When the reaction Te-O + NH3 → Te-NH2 + H-O of one molecule with one Te-O bond in TeO₂ glass (transition structure for scission of a representative 1.99 Å bond in a 123° Te–O–Te bridge, target Te bound to 4 O, departing O to 2 Te) is calculated with r2SCAN+rVV10 (remark: a learned potential made the glass; the attacked bond doesn't fully break), the imaginary wavenumber with the rest of the glass held still is 458 cm-1, the distance from the attacked Te to the leaving O is 2.50 Å, the distance from the attacked Te to the molecule's N is 2.10 Å, the distance from the molecule's N to the transferred H is 1.32 Å and the distance from the leaving O to the transferred H is 1.14 Å.

When the reaction Si-Si + CH3OH → Si-OCH3 + H-Si of one molecule with one Si-Si bond in hydrogenated amorphous silicon carbide (SiC:H) with 42% H (modelled as Si40C44H60) (at one 2.38 Å bond picked as typical, with the attacked Si bonded to 3 C and 1 Si, and the leaving Si to 3 C and 1 Si at angles of 97°, 109° and 115° to the bond, at the transition state) is calculated with r2SCAN+rVV10 (remark: the glass is a bond-switching model; other bonds change too), the imaginary wavenumber with the rest of the glass held still is 428 cm-1, the distance from the attacked Si to the leaving Si is 2.50 Å, the distance from the attacked Si to the molecule's O is 1.82 Å, the distance from the molecule's O to the transferred H is 1.85 Å and the distance from the leaving Si to the transferred H is 2.31 Å.

When the reaction As-Se + H2 → As-H + H-Se of one molecule with one As-Se bond in As₂Se₃ glass (at the saddle point for breaking one 2.44 Å bond between the attacked As (bonded to 3 Se) and the leaving Se (bonded to 2 As, bond angle 84°), selected for its low transition state) is calculated with r2SCAN+rVV10 (remark: a learned potential made the glass; other bonds change too), the imaginary wavenumber with the rest of the glass held still is 120 cm-1, the distance from the attacked As to the leaving Se is 4.21 Å, the distance from the attacked As to the molecule's attacking H is 2.00 Å, the distance from the molecule's attacking H to the transferred H is 0.82 Å and the distance from the leaving Se to the transferred H is 2.05 Å.

We ran r2SCAN+rVV10 on the reaction Zr-O + HBr → Zr-Br + H-O of one molecule with one Zr-O bond in Zr₂Al₂O₇ glass (saddle-point configuration, typical Zr–O bond 2.19 Å, attacked Zr with 7 O, leaving O bonded to 1 Al and 3 Zr, angles to the bond 101°, 105° and 114°) (remark: a learned potential made the glass; other bonds change too; the highest of 2 saddles; the attacked bond doesn't fully break) and found that its imaginary wavenumber with the rest of the glass held still is 609 cm-1, its distance from the attacked Zr to the leaving O is 2.16 Å, its distance from the attacked Zr to the molecule's Br is 2.90 Å, its distance from the molecule's Br to the transferred H is 1.49 Å and its distance from the leaving O to the transferred H is 2.41 Å.

When the reaction Ge-Se + HF → Ge-F + H-Se of one molecule with one Ge-Se bond in amorphous GeSe (at one 2.37 Å bond picked as typical, with the attacked Ge bonded to 2 Se and 2 Ge, and the leaving Se to 2 Ge at an angle of 107° to the bond, at the transition state) is calculated with r2SCAN+rVV10 (remark: a learned potential made the glass), the imaginary wavenumber with the rest of the glass held still is 43 cm-1, the distance from the attacked Ge to the leaving Se is 2.52 Å, the distance from the attacked Ge to the molecule's F is 2.33 Å, the distance from the molecule's F to the transferred H is 2.12 Å and the distance from the leaving Se to the transferred H is 1.48 Å.

We ran r2SCAN+rVV10 on the reaction Si-Si + NH3 → Si-NH2 + H-Si of one molecule with one Si-Si bond in silicon-rich hydrogenated amorphous silicon nitride (SiN:H) with 13% H (modelled as Si52N56H16) (at one 2.43 Å bond picked for a low transition state, with the attacked Si bonded to 3 N and 1 Si, and the leaving Si to 1 H, 2 N and 1 Si at angles of 106°, 110° and 117° to the bond, at the transition state) (remark: the glass is a bond-switching model; other bonds change too; the highest of 2 saddles; leaves out any barrier to the bond's final parting; a higher saddle may lie on the way) and found that its imaginary wavenumber with the rest of the glass held still is 902 cm-1, its distance from the attacked Si to the leaving Si is 3.16 Å, its distance from the attacked Si to the molecule's N is 3.01 Å, its distance from the molecule's N to the transferred H is 1.19 Å and its distance from the leaving Si to the transferred H is 2.25 Å.

We ran r2SCAN+rVV10 on the reaction Zr-O + H2S → Zr-SH + H-O of one molecule with one Zr-O bond in ZrO₂ glass (at one 2.23 Å bond picked for a low transition state, with the attacked Zr bonded to 6 O, and the leaving O to 4 Zr at angles of 96°, 100° and 121° to the bond, at the transition state) (remark: a learned potential made the glass; other bonds change too; the attacked bond doesn't fully break) and found that its imaginary wavenumber with the rest of the glass held still is 370 cm-1, its distance from the attacked Zr to the leaving O is 2.42 Å, its distance from the attacked Zr to the molecule's S is 2.86 Å, its distance from the molecule's S to the transferred H is 1.49 Å and its distance from the leaving O to the transferred H is 1.50 Å.

We ran r2SCAN+rVV10 on the reaction Si-OH + CH3OH → Si-OCH3 + H2O of one molecule with one Si-OH bond in a-SiO₂ (1 OH per 6 Si, Si₃₆O₇₅H₆ supercell) (at one 1.61 Å bond picked as typical, with the attacked Si bonded to 4 O, and the leaving O to 1 H and 1 Si at an angle of 123° to the bond, at the transition state) (remark: the glass is a bond-switching model) and found that its imaginary wavenumber with the rest of the glass held still is 829 cm-1, its distance from the attacked Si to the leaving O is 1.91 Å, its distance from the attacked Si to the molecule's O is 1.75 Å, its distance from the molecule's O to the transferred H is 1.11 Å and its distance from the leaving O to the transferred H is 1.36 Å.

When the reaction B-N + CH3OH → B-OCH3 + H-N of one molecule with one B-N bond in Si₂₈B₂₄N₅₄C₈H₁₀ model of amorphous SiBCN with 8 at.% hydrogen (at one 1.46 Å bond picked for a low transition state, with the attacked B bonded to 2 N and 1 C, and the leaving N to 1 B and 2 Si at angles of 109° and 114° to the bond, at the transition state) is calculated with r2SCAN+rVV10 (remark: the glass is a bond-switching model; the attacked bond doesn't fully break), the imaginary wavenumber with the rest of the glass held still is 1211 cm-1, the distance from the attacked B to the leaving N is 1.62 Å, the distance from the attacked B to the molecule's O is 1.62 Å, the distance from the molecule's O to the transferred H is 1.21 Å and the distance from the leaving N to the transferred H is 1.30 Å.